SiHCl2 on Me-amd-precovered Ni/Si-terminated NiSi(111) (1.9 Me-amd/nm²), 1.54 nm² cell, Me-amd: N,N'-dimethylacetamidinate by rev-vdW-DF2 (remark: the layer rearranges into a higher form than its reference, and a lower one may exist; the search may have missed a lower arrangement of the layer) => shortest bond between an Si atom of the adsorbate and an Si atom of the surface 2.34 Å, longest chlorine-silicon bond length in the adsorbate 2.12 Å, adsorbate Si–H bond length 1.49 Å
HfO2 (polar orthorhombic, No. 29) doped with Sr and W on 3.12% and 3.12% of the cation sites respectively, zero external stress, random alloy modelled by one Hf30SrWO64 SQS by r2SCAN+rVV10 => average QTAIM atomic charge of Sr 1.59 e, average QTAIM atomic charge of Hf 2.73 e, average QTAIM atomic charge of W 3.14 e, average QTAIM atomic charge of O -1.35 e
hexagonal lanthanum oxide (P-3m1), nearest-neighbor Y_La–Ge_La pair, charge 0, spin 1/2, about Cs symmetry, nucleus: La with 7 O at 2.34 to 2.70 Å, 3.45 Å from the atom with the most spin, mean of 2 alike by HSE06 (remark: this charge is never the stable one; the isotropic part lacks core polarization) => ¹³⁹La Fermi contact hyperfine coupling 16.3 MHz, anisotropic ¹³⁹La hyperfine coupling constant b (A∥ = a + 2b) 0.73 MHz
gaseous TiOI2, name: diiodooxotitanium by G0W0@ωB97X-D3(BJ)//ωB97X-D3(BJ) (remark: not checked against measurements) => ionization energy of occupied level 1, counted from the highest, degenerate levels grouped 10.0 eV, ionization energy of occupied level 2, counted from the highest, degenerate levels grouped 10.4 eV, ionization energy of occupied level 3, counted from the highest, degenerate levels grouped 10.4 eV, ionization energy of occupied level 4, counted from the highest, degenerate levels grouped 10.5 eV, ionization energy of occupied level 5, counted from the highest, degenerate levels grouped 11.0 eV, ionization energy of occupied level 6, counted from the highest, degenerate levels grouped 11.8 eV